We ran LDA on CdBeSSe (#156) and found that its orientationally averaged effective hole mass (harmonic average) is 0.444 m_e.

We ran GLLB-SC on RbBiS2 (#166) and found that its orientationally averaged effective hole mass (harmonic average) is 0.923 m_e.

When antifluorite rubidium selenide (#225) is calculated with PBEsol (remark: doubtful), the orientationally averaged effective hole mass (harmonic average) is 2.345 m_e.

We ran PW91 on Li2CN2 (lithium cyanamide) (#139) (at 9 GPa) and found that its orientationally averaged effective hole mass (harmonic average) is 1.026 m_e.

We ran PBEsol on ordered Mg0.5Cd0.5Te (#115) and found that its orientationally averaged effective hole mass (harmonic average) is 0.278 m_e, its Hill shear modulus is 12.70 GPa, its Hill-averaged Young's modulus is 34.34 GPa, its second-order elastic constant C11 is 60.21 GPa and its second-order elastic constant C12 is 23.71 GPa.

We ran LDA on T2-MgAl2C2 and found that its orientationally averaged effective hole mass (harmonic average) is 0.622 m_e.

We ran PBEsol on AlB2P2As (I-4m2) and found that its orientationally averaged effective hole mass (harmonic average) is 0.280 m_e, its Hill shear modulus is 88.12 GPa, its Hill-averaged Young's modulus is 213.6 GPa, its second-order elastic constant C11 is 253.3 GPa and its second-order elastic constant C12 is 31.67 GPa.

When rock-salt calcium sulfide (#225) is calculated with PBE, the orientationally averaged effective hole mass (harmonic average) is 0.502 m_e.

When GaAl2N3 (#156) is calculated with PBEsol (remark: doubtful), the orientationally averaged effective hole mass (harmonic average) is 0.566 m_e.

We ran RPBE on SnZnS2 (#115) (remark: doubtful) and found that its orientationally averaged effective hole mass (harmonic average) is 0.457 m_e.

When rock-salt sodium bromide (#225) ((110) plane strained biaxially by -1%) is calculated with r2SCAN, the orientationally averaged effective hole mass (harmonic average) is 1.104 m_e, the E(ε) − E(0) is 0.784 meV/atom and the mean in-plane normal stress in the tension-positive convention is -0.444 GPa.

When RbSe3Cl (#160) is calculated with PBEsol (remark: doubtful), the orientationally averaged effective hole mass (harmonic average) is 1.854 m_e.